Simulation summary

- the reaction MoH2Cp2* → MoHCp2* + H* on Mo(110) precovered with 10.3 CO per nm², 1.75 nm² cell: rev-vdW-DF2 Mo-H separation at the saddle point for the dissociating bond 2.46 Å, magnitude of the imaginary frequency at the transition state in the rigid-slab approximation 431 1/cm, net QTAIM charge on the adsorbate in the transition state -0.33 e, zero-point energy correction to the forward activation energy 0.04 eV
- rhombohedral indium gallium zinc oxide (#160), As on the O site (As_O), ordered cell, site: O (nearest neighbors 1 Ga, 3 Zn), charge state: -1, defect conc.: 1e20 cm^-3, carrier scattering excluded: PBEsol (partly with r2SCAN force constants) + T-matrix and Boltzmann transport (remark: the same calculation in r2SCAN missed its lab check on dopants that give free carriers; the defect's scattering is probably a little low; the change in the bonds probably reaches beyond the atoms calculated; the real, disordered material conducts heat much less well) average phonon-defect scattering rate at 0.5 THz 0.045 ns⁻¹, average phonon-defect scattering rate at 1 THz 1.2 ns⁻¹, average phonon-defect scattering rate at 1.5 THz 19 ns⁻¹, average phonon-defect scattering rate at 2 THz 160 ns⁻¹, average phonon-defect scattering rate at 3 THz 81 ns⁻¹, average phonon-defect scattering rate at 4 THz 92 ns⁻¹
- the gas-phase ion-pair formation e⁻ + BCl2(Me-amd) → BCl(Me-amd)⁺ + Cl⁻ + e⁻, Me-amd: N,N'-dimethylacetamidinato: CCSD(T)//ωB97X-D3(BJ) (remark: not checked against measurements) thermochemical reaction threshold ΔE(0 K) 6.38 eV
- Ga-Zn-O in the amorphous phase (Ga:Zn at. ratio 5:1), O atom (neighbours Ga at 1.83 Å (which has 5 O), Ga at 1.86 Å (4 O), Ga at 1.92 Å (4 O); 2.37 Å from the defect) at an O vacancy holding one H (charge -1; as H on metal; the missing O was bonded to 2 Ga and 1 Zn; nearest metals Ga at 1.4 Å, Ga at 1.8 Å, Zn at 2.8 Å, Ga at 3.2 Å and Ga at 3.3 Å): LAK on r2SCAN geometries (remark: such values missed their lab check; a learned potential made the glass; metals trap two of the electrons) electric quadrupole coupling constant C_Q of the O-17 nucleus 4.96 MHz, EFG asymmetry parameter η 0.30
- amorphous oxide with a metal composition of In:Ga:Zn = 1:3:6, O atom (bonded to 1 In and 3 Zn at 1.92 to 2.11 Å), sample 5, generated by quenching, no defect introduced: LAK on r2SCAN geometries (remark: such values missed their lab check; a learned potential made the glass) electric quadrupole coupling constant C_Q of the O-17 nucleus -2.65 MHz
- reaction of Ti(CH3)Cl3* with H* to form Ti(CH3)Cl2* and HCl* on Si-terminated C49-TiSi2(021) (cell with a < c < b): rev-vdW-DF2 (remark: this method puts whole depositions too far uphill; an adsorbed state has a lower form, perhaps behind a barrier; the surface itself rearranges) ΔE_rxn (species adsorbed separately) 0.19 eV
- amorphous In2O3, O atom (bonded to 3 In at 2.03 to 2.15 Å) (the lower in coupling of 2 such), defect-free, quenched sample 7: LAK on r2SCAN geometries (remark: such values missed their lab check; a learned potential made the glass) electric quadrupole coupling constant C_Q of the O-17 nucleus 3.04 MHz
- cubic aluminum (#225), He interstitial (He_i), a further low-energy defect structure, 4 Al adjacent to the He atom, which lies 1.72 Å from the closest ideal Al site: r2SCAN energy quantum of the softest of the three localised helium vibrations with the host held fixed 40 meV, ħω_2 of He in the frozen host (ω1 ≤ ω2 ≤ ω3) 40 meV, highest vibrational mode energy ħω of He (host atoms fixed) 40 meV
- a 3-atom Mo cluster on bare monoclinic ZrO2(-111), lowest form found, unreacted with the surface: PBEsol (remark: the same calculation in r2SCAN+rVV10 missed its lab check; a much lower form may have been missed; rests on an intact structure that is metastable against reacting with the surface; the flat form isn't level) binding energy per atom relative to isolated adatoms (positive = bound) 2.09 eV, detachment energy of one atom to an isolated adatom 2.96 eV
- gaseous TaCl4(NiPr2), name: tetrachloro(diisopropylamido)tantalum: binary-encounter-Bethe (BEB) theory on G0W0 levels//ωB97X-D3(BJ) (remark: not checked against measurements) k_ion (Maxwellian electrons, kBT = 2 eV) 7.6e-16 m³/s, k_ion (Maxwellian electrons, kBT = 3 eV) 6.9e-15 m³/s, k_ion (Maxwellian electrons, kBT = 5 eV) 4.9e-14 m³/s, k_ion (Maxwellian electrons, kBT = 10 eV) 2.6e-13 m³/s
- wet-etch step in which H3PO4 in water breaks the Si-N bond of the SiCN cluster model Si(OH)3-N(CH3)SiH3, explicit solvation by 3 further H2O, 1 mol dm⁻³ etchant, by an associative mechanism: ωB97M-V/SMD//B3LYP-D4 (remark: this method missed its lab check; ωB97M-V's Si-N barriers are far below those from measured etch rates) gas-phase ΔEel part of the activation Gibbs energy at 25 °C -119.5 kJ/mol, continuum solvation term of the activation Gibbs energy ΔG‡ at 25 °C 71.0 kJ/mol, ZPE contribution to ΔG‡ at 25 °C 17.6 kJ/mol, finite-temperature enthalpy correction to the Gibbs free energy barrier (without ZPVE) at 25 °C -5.8 kJ/mol, entropy correction (-TΔS) to the Gibbs activation energy at 25 °C 68.3 kJ/mol
- Ga-Zn-O in the amorphous phase (Ga:Zn at. ratio 1:1), O atom (neighbours Ga at 1.79 Å (which has 4 O), Zn at 1.92 Å (4 O), Zn at 2.05 Å (5 O); 2.67 Å from the defect) at interstitial H (charge -1; as H on metal; nearest metals Ga at 1.6 Å, Zn at 1.7 Å, Zn at 2.7 Å, Ga at 2.7 Å and Ga at 3.2 Å): r2SCAN (remark: not checked against measurements; a learned potential made the glass; usually not the lowest form at this charge; includes a lasting rearrangement of the glass; without the cell's charged background, about 0.2 eV higher per unit of positive charge; with the core hole its sign may differ) O 1s binding energy shift in the initial-state approximation, relative to the O mean in the pristine film -0.72 eV, O 1s binding energy shift in the initial-state approximation, relative to the same atom without the defect -1.35 eV
- monoclinic hafnia (#14), F on the O site neighboring Ba on the Hf site (F_O–Ba_Hf), at the O site with 3 Hf neighbors (average distance 2.08 Å), spin moment 1 μB in the 0 charge state and 0 μB in the -1 charge state: HISS + one-dimensional multiphonon theory with HSE06 coupling (remark: one charge is never the lowest (negative U); the host also self-traps holes; from an extrapolated curve; near or past the s-wave limit, so it only shows fast capture; such values missed their lab check badly, and real capture can be far faster) direct non-radiative multiphonon capture cross-section for holes at room temperature, defect initially in charge state -1 1.8e-14 cm²
- reaction in water in which HO2⁻ retains its O–O bond while cleaving the Si–O bond of a Si(OSiH3)(OH)2-OH cluster used to model SiO2, explicit solvation by 3 further H2O, 1 mol dm⁻³ etchant, by an associative mechanism: r2SCAN-D4/SMD//B3LYP-D4 (remark: this method missed its lab check) reactant-complex free energy at 25 °C, referenced to the free reactants -22.0 kJ/mol, ΔG of TS1 for Si-O bond formation at 25 °C with respect to the separate reactants 13.4 kJ/mol, Gibbs free energy of the intermediate (adduct) relative to the separated reactants at 25 °C 2.6 kJ/mol, G(TS2) − G(separated reactants) for Si–O bond breaking with H transfer at 25 °C 45.2 kJ/mol, ΔG of the product complex vs. separated reactants (25 °C) -2.3 kJ/mol
- added Ti atom in a-Al3O3N, q = 0 e, averaged over the simulation cells: HSE06 on r2SCAN geometries (remark: not checked against measurements; a learned potential made the glass; charge or spin leaves the guest in some cells; an electronic state is unsure) energy barrier to migrate 10 Å from the most stable site 3.21 eV
- In-Ga-O in the amorphous phase (In:Ga at. ratio 1:1), O atom (neighbours Ga at 1.84 Å (which has 4 O), Ga at 1.88 Å (3 O), In at 2.17 Å (6 O); 2.49 Å from the defect) at an O vacancy (charge 0; the missing O was bonded to 1 In and 2 Ga; nearest metals Ga at 1.5 Å, In at 1.6 Å, Ga at 2.6 Å, Ga at 3.3 Å and In at 3.4 Å), convolved with a 1 eV broadening function, energies calibrated on the observed peak of ZnO: r2SCAN with a full core hole (remark: such values missed their lab check; a learned potential made the glass) onset energy of the oxygen K-edge NEXAFS spectrum at the 0.25 Mb level 532.16 eV, absorption-weighted mean photon energy ⟨E⟩ at the O K edge from 528 to 548 eV 538.79 eV, oxygen K-edge absorption peak energy (1st of 2 peaks) 534.2 eV, O K-edge absorption peak energy (2nd of 2 peaks) 539.2 eV